Calculated properties

formula, symmetry, functional, result
RbSrPuCl6, P-31c, r²SCAN+rVV10, energy separation to the next valence band of the same spin 0.00 eV; absolute energy difference between the majority- and minority-spin VBMs 2.62 eV
Sr2NiIrO6, P2_1/c, r²SCAN+U, energy separation to the next valence band of the same spin 0.00 eV
C7H15B10CoS2, P-1, r²SCAN+rVV10, energy separation to the next valence band of the same spin 0.26 eV; absolute energy difference between the majority- and minority-spin VBMs 0.02 eV
LiCaNpN3, P2_1/m, r2SCAN, energy separation to the next valence band of the same spin 0.05 eV
C6H4Cl2N2Ni, Pnma, r²SCAN+rVV10, energy separation to the next valence band of the same spin 0.01 eV
CaCoF5, C2/m, r²SCAN+U, energy separation to the next valence band of the same spin 0.01 eV
YPuNBr3, C2/m, r²SCAN+rVV10, energy separation to the next valence band of the same spin 0.16 eV
NiTe2O5, Pnma, r²SCAN+U, energy separation to the next valence band of the same spin 0.00 eV
K3Na3CuBr8, C2/m, r²SCAN+rVV10, energy separation to the next valence band of the same spin 0.31 eV
Fr2CoS2, Ibam, r²SCAN+rVV10, energy separation to the next valence band of the same spin 0.00 eV
CeZr2F11, Ibam, r²SCAN+U, energy separation to the next valence band of the same spin 0.00 eV
trigonal Co3B7O13Cl boracite, -, r²SCAN+U, energy separation to the next valence band of the same spin 0.01 eV
GdYAg2Se4, Cmm2, r2SCAN, energy separation to the next valence band of the same spin 0.38 eV
Li2NiW2O8, P-1, r²SCAN+U, energy separation to the next valence band of the same spin 0.10 eV
Ac2AlVO6, C2/m, r²SCAN+U, energy separation to the next valence band of the same spin 0.00 eV
C12H8CoN4, C2/c, r²SCAN+rVV10, energy separation to the next valence band of the same spin 0.19 eV
CsYMnTe3, Cmcm, r²SCAN+rVV10, energy separation to the next valence band of the same spin 0.05 eV
(NH4)2TcCl6, Fm-3m, r²SCAN+rVV10, energy separation to the next valence band of the same spin 0.16 eV
CaRuO4, I4_1/amd, r2SCAN, energy separation to the next valence band of the same spin 0.08 eV
RbK2UTe4, P2/m, r²SCAN+rVV10, energy separation to the next valence band of the same spin 0.26 eV
Na5NpS5, C2/m, r2SCAN, energy separation to the next valence band of the same spin 0.21 eV
C10H12Cu2N10O2, P21/c, r²SCAN+rVV10, energy separation to the next valence band of the same spin 0.00 eV
RaAuF6, P-1, r2SCAN, energy separation to the next valence band of the same spin 1.23 eV
Li2MnSnCl8, P2/m, r²SCAN+U+rVV10, energy separation to the next valence band of the same spin 0.62 eV